At the harmonic transition-state theory on rev-vdW-DF2 level, the reaction CH2CHCC* + O* → CHCHCC* + OH* on Rh(100) (remark: this method missed its lab check on barriers) shows a log10(kf/s⁻¹) at 200 °C, per site at unit coverages of -0.3, a log10(kf/s⁻¹) at 300 °C, per site at unit coverages of 2.0, a log10(kf/s⁻¹) at 400 °C, per site at unit coverages of 3.6 and a log10(k_rev/s⁻¹) at 300 °C, per site at unit coverages of 1.5.

According to r²SCAN, the Ti_Al + H_i defect complex in AlRu [Pm-3m] (CsCl type structure, 108-site supercell) (remark: not checked against measurements; only an order of magnitude, with no vibrational entropy) has a common logarithm of the equilibrium pair formation constant at 100 °C (pairs over the product of unbound solutes, each normalised per host atom, at infinite dilution) of 2.6 and a common logarithm of the equilibrium pair formation constant at 400 °C (pairs over the product of unbound solutes, each normalised per host atom, at infinite dilution) of 1.8.

At the DD-PBE0 on HSE06 geometries level, a vanadium-on-Si substitution next to an As-on-Si substitution in 4H-SiC [P6_3mc] (4H polytype, charge 0, spin 1, on the hexagonal site of Si and the quasi-cubic site of Si, about Cs symmetry, nucleus: V with 4 C at 2.01 to 2.07 Å, part of the defect and with the most spin) shows an atomic spin population (Voronoi partitioning) of 1.821 electrons.

According to HSE06 on r2SCAN geometries, an O atom (bonded to 1 In and 3 Zn; 3.28 Å from the defect) at an O vacancy holding one H (charge -1; as H on metal; the missing O was bonded to 1 In and 3 Zn; nearest metals Zn at 1.7 Å, Zn at 1.9 Å, In at 2.1 Å, Zn at 2.6 Å and Zn at 2.9 Å) in amorphous In-Zn oxide (In:Zn = 1:5) (remark: such values missed their lab check; a learned potential made the glass; it may ionize in a larger cell; metals trap two of the electrons, and in HSE06 such forms are almost never as stable as charge +1) has a NQCC C_Q for ¹⁷O of -2.33 MHz.

According to B3LYP-D4/C-PCM, transition state 2 of the GaCl2(H2O)-OGa(OH)2(H2O) + HF2⁻ reaction in aqueous solution (Ga–O scission, cluster model of Ga2O3) (3 further explicit waters, etchant at 1 mol/L, a path on which the metal first binds the new group; at this point: Ga-F forms and H transfer) has a r(Ga–O_leaving) of 1.890 Å, an imag. freq. (abs. value) of 103 1/cm, an incipient Ga–F bond length of 2.450 Å and an angle between the forming bond and the leaving-group bond of 79 degrees.

According to harmonic transition-state theory on optB88-vdW//rev-vdW-DF2, the loss of one O atom from adsorbed HCHO to the Ru(0001) surface, leaving CH2* and O*, at a C2H5 precoverage of 5.9 per nm² (1.02 nm² cell) (remark: the same calculation in rev-vdW-DF2 missed its lab check on clean surfaces' barriers; the layer rearranges into a higher form than its reference, and a lower one may exist) has a log10(k_rev/s⁻¹) at 300 °C, per site at unit coverages of -2.9.

At the r2SCAN ΔSCF on r2SCAN+rVV10 geometries level, a surface Hf atom (bonded to 3 O, 4 F and H; 2.7 Å below the adsorbate-free surface's top heavy atom) beside intact adsorbed Si2H6 on amorphous HfO2 bearing 6.7 fluorine atoms per square nanometer (coverage 0.84 per nm²) (remark: its lab check passed, but had no case like this; one small patch, and a learned potential made the glass; the surface is metastable, as it has a lower form; its calibration, in a metal, may not carry over; less sure for a transition metal in a compound) shows a binding energy Eb of the hafnium 4f7/2 level with respect to the vacuum level of the surface without adsorbates (calibrated to one measured line) of 22.75 eV.

According to GGA-PBEsol, a single Hf adatom at a B step (with a triangular microfacet) of Pt(111) (remark: the same calculation in r2SCAN+rVV10 missed its lab check on barriers; the adatom is metastable, as it's lower once it enters or rearranges the surface) has an activation energy for adatom hopping on the upper terrace of 0.186 eV, a ledge diffusion barrier, hopping at the foot of the step of 0.655 eV, a step-descent barrier by hopping, from the upper step edge of 0.761 eV, an Ehrlich-Schwoebel (ES) barrier, hopping mechanism, as descent saddle minus terrace saddle of 0.940 eV, a push-out barrier for step descent, from the upper edge of 0.078 eV and a Schwoebel barrier for exchange at the step edge (descent saddle less terrace saddle) of 0.257 eV.

At the rev-vdW-DF2 level, bilayer MoSSe along the AbA BcB → AbA CaC sliding path (bottom layer S-Mo-Se, top layer Se-Mo-S, read upward) (at +2% biaxial strain, sites lettered from the bottom, anions in capitals) (remark: the same calculation in r2SCAN+rVV10 missed its lab check; sensitive to the choice of valence shells) shows a Frenkel–Kontorova width of a shear-type domain wall of 3.63 nm.

According to LAK + Landauer transport, Mg substituting for Cu at the Σ5 (310)[001] symmetric tilt grain boundary in θ-CuAl2 (2.2 solute atoms per nm²) (remark: the same calculation in r2SCAN missed its lab check on pure metals' clean boundaries; may include another fault beside the boundary; may not be converged) has a solute-induced increase in specific grain boundary resistance of 0.089 fΩ m², an ASR (area-specific resistance) of 0.613 fΩ m², an average probability of electron reflection of 35.8 % and a Landauer conductance divided by cross-sectional area of 0.5832 ×10¹⁵ S/m².

At the PBE0-D3(BJ)/SMD//B3LYP-D4 level, Sc–N bond cleavage in ScCl2(H2O)-NHSc(OH)2(H2O) (a cluster model of ScN) by F⁻ in aqueous solution (3 further explicit waters, etchant at 1 mol/L, a path on which the metal first binds the new group) (remark: this method missed its lab check; the change with temperature is unreliable; the metal has fewer neighbors than in many solids, so may react far more easily than its film; the metal may hold too few waters; ωB97M-V's barriers on metals are below measured ones; forms with a further bridge, which can be much lower, were left out) shows a log10 of the Eyring rate constant per bond (s⁻¹) at 80 °C and 1 M etchant of 4.5.

At the r²SCAN level, Ta substituting for Ti in amorphous Ti35Al15N50 (mean over sites) (remark: not checked against measurements; a learned potential made the glass; other atoms move most in some hops; some hops don't start from their lowest state; sites were chosen for an easy hop of the host's atom) shows a hopping barrier to a neighbouring vacant Ti site of 0.63 eV and an Ea(vacancy hop) − Ea(Ti self-hop), from barrier difference minus vacancy binding of 0.04 eV.

At the transition-state theory on HSE06//r2SCAN+rVV10 with r2SCAN+rVV10's prefactor level, a single Al adatom on bare rutile TiO2(110) (remark: the same calculation in r2SCAN+rVV10 missed its lab check on barriers; the adatom is metastable, as it's lower once it enters or rearranges the surface; the program warned about an electronic state; may depend on the cell and k-mesh; depends on the slab's thickness) shows a jump rate per path along the easiest diffusion direction at 25 °C of 1.7e+10 s⁻¹, a jump rate per path along the easiest diffusion direction at 100 °C of 9.4e+10 s⁻¹, a jump rate per path along the easiest diffusion direction at 250 °C of 6.9e+11 s⁻¹ and a jump rate per path along the easiest diffusion direction at 400 °C of 2.1e+12 s⁻¹.

According to ωB97M-V//r2SCAN+rVV10, the etch step (*NH)(*O)2SiF + HF(g) + NH3(g) → (*O)2SiF2···*NH2 + NH3(g) (HF adding across the Si-N back bond, with NH3 as the proton's relay; NH in place of one of the site's O neighbours) on SiO2(101) (α-cristobalite) with a surface hydroxyl density of 4.9 nm⁻² in the form of single silanols (1.63 nm² cell) (remark: r2SCAN+rVV10 missed its lab check on barriers; a higher saddle may lie on the way; the saddle covers only a later part of the step; the saddle covers only part of the step) has a reverse activation barrier relative to the adsorbed products of 0.26 eV.

According to HSE, the Sn-Mg pair (Sn(C)–Mg(C)) in C [Fd-3m] (charge -1, spin 1/2, about C1 symmetry, nucleus: C with 4 C at 1.51 to 1.55 Å, 2.26 Å from the atom with the most spin) has a principal ¹³C hyperfine coupling constant of smallest magnitude of 28.8 MHz, an A(¹³C) principal value (second largest in magnitude) of 28.8 MHz, a largest-magnitude principal component of the carbon-13 HFC tensor of 34.6 MHz and a core spin-polarisation contribution to the ¹³C Fermi contact term of -0.90 MHz.

At the ωB97M-V//ωB97X-D3(BJ) level, PtF6 + (CH3)2NNH2 → Pt(CH3N(CH3)NH)F5 + HF (protonolysis, gas phase) (remark: this method missed its lab check on transition metals' reaction enthalpies; strong spin-orbit coupling is left out) shows a ΔH_rxn at 298 K of -453.8 kJ/mol, a Gibbs free energy of reaction at 100 °C and 1 bar of -449.3 kJ/mol, a Gibbs free energy of reaction at 200 °C and 1 bar of -447.6 kJ/mol, a Gibbs free energy of reaction at 300 °C and 1 bar of -445.9 kJ/mol and a Gibbs free energy of reaction at 400 °C and 1 bar of -444.3 kJ/mol.

According to r2SCAN+rVV10, a gain peak (mostly the O-H stretch of weakly hydrogen-bonded OH bonded to two Zn) in the infrared difference spectrum (after less before, reacting groups only, field normal to the surface, 20 cm-1 line width) of the step O-H* + O-MoO2Cl* → (O)2MoO2* + HCl (earlier: MoO2Cl2 binds at O-H and loses Cl as HCl) on a-InGaZnO4 terminated by OH at an areal density of 6.9 nm⁻² (1.2 nm² cell) (remark: such values missed their lab check in r2SCAN+rVV10; one small patch, and a learned potential made the glass; the product may have lower forms) has a ν̃_harm of 3777 1/cm.

According to LAK on r2SCAN geometries, a Zn atom (bonded to 4 O; 3.75 Å from the defect) at interstitial H (charge -1; as H on metal; nearest metals Zn at 1.6 Å, In at 1.9 Å, Zn at 2.2 Å, In at 3.2 Å and In at 3.2 Å) in a-InZnO (In:Zn = 1:1) (remark: such values missed their lab check; a learned potential made the glass; usually not the lowest form at this charge) has a C_Q (e²qQ/h) of ⁶⁷Zn of 36.7 MHz.

According to BEEF-vdW on rescaled rev-vdW-DF2 geometries, an atomic F adlayer on the Al/Co-terminated CoAl(110) surface (10.3 F atoms/nm²) (remark: the same calculation in rev-vdW-DF2 missed its lab check on pure metals; magnetic, but relaxed without spin; metastable, as a structure with another adatom moved lies lower) has a layer adsorption energy per F atom, referenced to HF(g) minus ½ H2(g), exothermic negative of -0.98 eV.

At the r²SCAN level, a Ga atom (bonded to 5 O; 3.63 Å from the defect) at an O vacancy (charge +2; the missing O was bonded to 3 Ga; nearest metals Ga at 2.1 Å, Ga at 2.2 Å, Ga at 3.0 Å, Ga at 3.1 Å and Ga at 3.3 Å) in amorphous-phase Ga2O3 (remark: not checked against measurements; a learned potential made the glass; without the cell's charged background, about 0.2 eV higher per unit of positive charge; with the core hole its sign may differ) shows a Ga 1s BE shift (initial state only) vs. mean Ga BE of the defect-free film of 0.32 eV and an initial-state Ga 1s core-level binding energy shift relative to the same atom in the defect-free structure of 0.16 eV.

At the r2SCAN+rVV10 level, rock-salt CaO with 4 Zn for Ca in 16 formula units (one quasi-random cell, stress-free, space group P1) (remark: not checked against measurements; functionals give different space groups) shows an average Ca–ligand bond length of 2.348 Å, a shortest nearest-neighbour bond length at Ca sites of 2.292 Å, an effective coordination number (ECN) of calcium of 6, a maximum atomic displacement of Ca relative to its ideal position of 0.10 Å, an average Zn–ligand bond length of 2.222 Å and a shortest nearest-neighbour bond length at Zn sites of 2.075 Å.

At the HSE06 on r2SCAN geometries level, an O atom (bonded to 3 In and 1 Zn; 3.84 Å from the defect) at an O vacancy holding one H (charge +1; as H on metal; the missing O was bonded to 2 In and 2 Zn; nearest metals Zn at 1.9 Å, Zn at 1.9 Å, In at 2.1 Å, In at 2.5 Å and Zn at 3.7 Å) in amorphous In-Ga-Zn-O (In:Ga:Zn = 3:1:1) (remark: such values missed their lab check; a learned potential made the glass) shows a NQCC C_Q for ¹⁷O of -1.54 MHz.

At the r2SCAN+rVV10 level, a freestanding (100)-oriented Hf0.5Zr0.5O2 thin film 6 cation layers thick, cut from the ferroelectric orthorhombic Pca2_1 phase (polar axis c, Hf and Zr in alternate planes, with 2 HF taken up on each face per 26 Å² cell) (remark: not checked against measurements; the bare film is only metastable) shows a ΔE_ads per HF vs. the bare slab (exothermic if negative) of -2.155 eV.

According to ωB97M-V/C-PCM//B3LYP-D4, Si-Si bond cleavage in SiH(SiH3)2-SiH3 (a cluster model of silicon) by OH⁻ in aqueous solution (6 further explicit waters, etchant at 1 mol/L, associative path) (remark: this method missed its lab check) has a free energy of activation ΔG_act (25 °C, max. rise from reactants or any prior minimum) of 63.0 kJ/mol and a log10 of the Eyring rate constant per bond (s⁻¹) at 25 °C and 1 M etchant of 1.8.

According to RPBE//rev-vdW-DF2, the reaction Ti(N(CH3)2)2Cl* → Ti(N(CH3)2)Cl* + N(CH3)2* on N/Ti-terminated TiN(100) has a transition-state energy relative to the adsorbed reactant of 1.44 eV.

According to r2SCAN+rVV10, a Ga dangling bond back-bonded to three N atoms near the interface of SiO2 on the polar faces of Al0.25Ga0.75N (0.6 Å into the Al0.25Ga0.75N from interface 1, the metal face, (0001), of Al0.25Ga0.75N against SiO2, total charge 0, reaction: among the atoms of Ga• + H2O, a step that breaks Ga-O and O-H and forms Al-O, Ga-H, Ga-O and Ga-O) (remark: one path at one site in one model; a more direct path may be much lower; may include a change elsewhere in the stack; not checked against measurements) has a TS energy referenced to the separated reactants, neutral dangling bond and gas-phase H2O of -0.14 eV.

At the r2SCAN+rVV10 level, TiO2-terminated tetragonal SrTiO3 (001), originally clean, after adsorbing 0.8 HCl per square nanometre (1.21 nm² cell) (remark: from a provisional projection) shows a mean ICOHP of the intact back bonds to Sr, Ti before the modification (surface O bonded to 1 H of the added atoms) of -2.64 eV and a mean ICOHP of the intact back bonds to Sr, Ti after the modification (surface O bonded to 1 H of the added atoms) of -1.51 eV.

According to r2SCAN+rVV10, polar orthorhombic (Pca21) ZrO2 with La on 6.25% of the cation sites and Mo on 3.12% of the cation sites (stress-free, one quasi-random Zr29La2MoO64 cell, uniform polarization reversal with oxygen crossing the cation planes, through Pbcm) has a mean distance moved by the anions relative to the cations of 0.720 Å and a path-averaged Z* per anion of -2.02 e.

At the r²SCAN level, W occupying an interfacial Si site in the coherent C54 TiSi2(001)/O-terminated α-quartz SiO2(0001) heterostructure (most stable site, one solute atom per 0.59 nm², matched at 1:1 surface cells, rotated by 0.1°, SiO2 strained by -2.9% and -3.4%, with a the shortest axis and c the longest) (remark: an idealized interface, with no sites tried inside the SiO2; may not be fully relaxed) shows a solute-to-nearest-Si distance for the W solute of 2.41 Å, a solute-to-nearest-Ti distance for the W solute of 2.67 Å and a V_Voronoi of the W solute of 14.4 Å^3.

According to rev-vdW-DF2, solid C12H28GeN2O2Se (SMILES CC1(C)C[N+](C)(C)[Ge-]2([Se-])([O]1)[O]C(C)(C)C[N+]2(C)C) (molecular crystal, space group P21/c, 4 formula units per primitive cell) has an average Ge–Se bond length of 2.276 Å, an average Ge–O bond length of 1.840 Å, an average Ge–N bond length of 2.182 Å, a shortest intermolecular H···H distance of 2.20 Å, an intermolecular d_min(Se···H) of 2.82 Å and an intermolecular d_min(C···H) of 2.95 Å.

According to TASK, interstitial H near the interface of Si3N4 on the polar faces of GaN (2.3 Å into the GaN from interface 1, the Ga face, (0001), of GaN against Si3N4, bonded to 1 N at charge +1, bonded to 2 Ga at charge -1) (remark: one site in one model; a metastable level in HSE06; the same calculation in HSE06 missed its lab check) has a Fermi level position above the GaN VBM where the stable charge state changes between 0 and -1 of 1.34 eV.

At the DFT-LDA level, a single layer of SnS-type SiTe (in a form with no polar shift, on its own relaxed lattice) (remark: not checked against measurements; the gap closes away from the polar form, so it's sensitive to the k-mesh; the gap closes, so it's sensitive to the k-mesh) shows a total-energy difference E − E(polar) of 28.52 meV per 4-atom cell.